DFT results

1. TaGa (space group P4/mmm): DFT (r2SCAN) D_calc 12.78 g/cc, signed distance to the hull of all other phases (positive above) 169 meV/atom, cohesive energy Ec 5.55 eV per atom, total DOS at the Fermi energy 0.40 per eV per atom
2. CaTeO3 (calcium tellurite) (space group P21): DFT (r2SCAN) D_calc 4.17 g/cc, signed distance to the hull of all other phases (positive above) 16 meV/atom, cohesive energy Ec 4.69 eV per atom
3. La4Pt3Ag intermetallic (space group Pmm2): DFT (r2SCAN) D_calc 9.94 g/cc, signed distance to the hull of all other phases (positive above) 16 meV/atom, cohesive energy Ec 5.47 eV per atom, total DOS at the Fermi energy 0.80 per eV per atom
4. BaMn2O4 (space group P21/c): r²SCAN+U D_calc 5.18 g/cc, signed distance to the hull of all other phases (positive above) 8 meV/atom
5. CsCl-type RuGa: DFT (r2SCAN) D_calc 10.52 g/cc, signed distance to the hull of all other phases (positive above) 5 meV/atom, cohesive energy Ec 4.89 eV per atom, total DOS at the Fermi energy 0.88 per eV per atom
6. elpasolite Rb2NaCrF6: r²SCAN+U D_calc 4.04 g/cc, signed distance to the hull of all other phases (positive above) -57 meV/atom
7. In2SnTe (indium tin telluride) (space group I-42d): DFT (r2SCAN) D_calc 5.41 g/cc, signed distance to the hull of all other phases (positive above) 3 meV/atom, cohesive energy Ec 2.82 eV per atom
8. skutterudite iridium triphosphide: DFT (r2SCAN) D_calc 7.28 g/cc, signed distance to the hull of all other phases (positive above) -125 meV/atom, cohesive energy Ec 5.07 eV per atom; vs observed: density 7.36 g/cm³ (skutterudite)
9. Na2S (space group Pnma): vdW-DF-cx D_calc 2.00 g/cc, signed distance to the hull of all other phases (positive above) 23 meV/atom; vs observed: Na2S (C1, Fm-3m): density 1.856 g/cm³
10. V2WMo intermetallic (space group F-43m): DFT (r2SCAN) D_calc 10.95 g/cc, signed distance to the hull of all other phases (positive above) 18 meV/atom, cohesive energy Ec 5.83 eV per atom, total DOS at the Fermi energy 0.89 per eV per atom
11. Sc2NiGa8 (space group P4/mmm): DFT (r2SCAN) D_calc 6.56 g/cc, signed distance to the hull of all other phases (positive above) -4 meV/atom, cohesive energy Ec 3.71 eV per atom, total DOS at the Fermi energy 0.29 per eV per atom
12. Ba2AuIn5 intermetallic (space group Amm2): DFT (r2SCAN) D_calc 7.21 g/cc, signed distance to the hull of all other phases (positive above) 80 meV/atom, cohesive energy Ec 2.99 eV per atom, total DOS at the Fermi energy 0.38 per eV per atom
13. NbBe2 (space group Fd-3m): r²SCAN+rVV10 D_calc 5.31 g/cc, cohesive energy Ec 5.06 eV per atom, total DOS at the Fermi energy 0.467 per eV per atom; vs observed: density 5.279 g/cm³ (X-ray density)
14. BiScS2 (bismuth scandium sulfide) (space group R-3m): r²SCAN+rVV10 D_calc 5.42 g/cc, signed distance to the hull of all other phases (positive above) 49 meV/atom, cohesive energy Ec 4.66 eV per atom, total DOS at the Fermi energy 0.14 per eV per atom
15. Ni2Mo3O8 (nickel molybdenum oxide) (space group P63mc): r²SCAN+U D_calc 6.23 g/cc, signed distance to the hull of all other phases (positive above) 127 meV/atom
16. ilmenite NaSbO3 (space group R-3): optB86b-vdW D_calc 4.84 g/cc, signed distance to the hull of all other phases (positive above) -85 meV/atom; vs observed: density 4.95 g/cm³ (brizziite, calculated from X-ray cell)